1. tetragonal NbTaTi2N4 (1 0 0) surface [No. 139], d_slab = 4.3 Å: HSEsol (remark: doubtful) workfunction 2.6 eV